Simulation summary

1. rhombohedral Ag2AuNi [R3m]: GGA-PBEsol E_f 0.11 eV per atom
2. monoclinic GaAlIn2N2As2 [Pm], m/n superlattice, m = 1, n = 1: DFT-LDA N(E) within ~0.4 eV of E_F 0.103 states/eV per atom
3. trigonal AlHfTi6 [P-3m1], m/n superlattice, m = 2, n = 2: vdW-DF3-opt1 N(E) within ~0.4 eV of E_F 1.202 states/eV per atom
4. HfVSe2S2 [P3m1], 4 + 4 superlattice: PBEsol+DMFT calculated bandgap energy 0.00 eV
5. trigonal In3Ir2 [P-3m1]: optB88-vdW volume per atom 20.2 Å³ per atom
6. post-perovskite calcium tin oxide: GGA-PBEsol (remark: doubtful) hole eff. mass (directional harmonic avg.) 1.201 m_0
7. epsilon-triiron nitride: r2SCAN meta-GGA net magnetization 1.84 μB/atom; vs expt.: saturation moment per atom 1.51 μB (average per Fe atom)
8. tetragonal tin(IV) sulfide (SnS2) [I-42d]: GGA-PBEsol bulk modulus 12 GPa; vs expt.: SnS2 (P-3m1): bulk modulus 27.9 GPa
9. orthorhombic CrNb5 [Cmmm]: GGA-PBEsol volume per atom 16.5 Å³ per atom
10. tetragonal Bi2Cd2SrBaH2 [P4mm], m/n superlattice, m = 1, n = 1: PET-OMAD-S (machine-learned potential) isotropic shear modulus μ (Hill approximation) 19.93 GPa, E_VRH 50.26 GPa, highest zone-center phonon frequency of the computed cell 717.2 cm^-1, ν_VRH 0.261, isotropic aggregate V_P 2.857 km s⁻¹, polycrystalline transverse sound velocity 1.625 km s⁻¹
11. trigonal Ga2Ti4GeC [P-3m1], m/n superlattice, m = 1, n = 1: HSE06 hybrid DFT N(E) within ~0.4 eV of E_F 0.428 states/eV per atom
12. GdScCu4 [Pmma], 1 + 1 superlattice: PET-OMat-S (machine-learned potential) E_f -0.23 eV per atom
13. tetragonal ZnMgC [P4/nmm], m/n superlattice, m = 3, n = 3: HSE06+BSE median photon energy hν for optical transitions 3.950 eV
14. orthorhombic CoRu [Pmma]: PBEsol+DMFT max. long-lived d moment (PM state) 0.412 μB, largest instantaneous d-shell moment m_inst 1.561 μB, effective mass enhancement 1.562
15. trigonal CdAgNaSeS [P3m1], m/n superlattice, m = 2, n = 2: GGA-PBEsol calculated bandgap energy 0.00 eV
16. Ta2Nb5V5 [P2/c], 2 + 2 superlattice: GGA-PBEsol N(E) within ~0.4 eV of E_F 1.371 states/eV per atom
17. trigonal NiPt2PdSiGe [P3m1], m/n superlattice, m = 4, n = 4: r2SCAN meta-GGA E_f -0.48 eV per atom
18. tetragonal InCuY2C [P4/mmm]: LDA+U N(E) within ~0.4 eV of E_F 0.706 states/eV per atom
19. orthorhombic Pt3Pd3Nb2 [Pmmn], m/n superlattice, m = 2, n = 2: MACE-MPA-0 (machine-learned potential) bulk modulus 235 GPa
20. orthorhombic AuLa2LiO2TeS [Pmm2], m/n superlattice, m = 1, n = 1: MACE-MPA-0+D3(BJ) (machine-learned potential) volume per atom 19.1 Å³ per atom
21. nickel dioxide (NiO2), two-dimensional (2D) nanosheet, bilayer, one layer rotated by 180°, O directly above O: DFT-LDA ionization potential 8.23 eV
22. orthorhombic InZrHfMg [Pmmm], m/n superlattice, m = 2, n = 2: r2SCAN meta-GGA density 7.887 g/cm³, mean distance to the closest neighbouring atom 3.079 angstrom, lattice parameter along the a axis 4.475 angstrom, lattice parameter b 6.211 angstrom, lattice constant c 12.39 angstrom, average distance d_avg from Zr to the 12 nearest atoms 3.130 angstrom
23. monoclinic Pd2Pt2W [C2/m]: r2SCAN meta-GGA lattice parameter along the a axis 8.753 angstrom, lattice parameter b 3.881 angstrom, lattice constant c 6.175 angstrom, density 17.35 g/cm³, mean distance to the closest neighbouring atom 2.714 angstrom, conventional unit-cell parameter β 134.1 deg
24. orthorhombic MnTa5 [Cmmm]: SevenNet-l3i5 (machine-learned potential) isotropic shear modulus μ (Hill approximation) 33.06 GPa, E_VRH 94.08 GPa, highest zone-center phonon frequency of the computed cell 215.8 cm^-1, ν_VRH 0.423, isotropic aggregate V_P 4.001 km s⁻¹, polycrystalline transverse sound velocity 1.464 km s⁻¹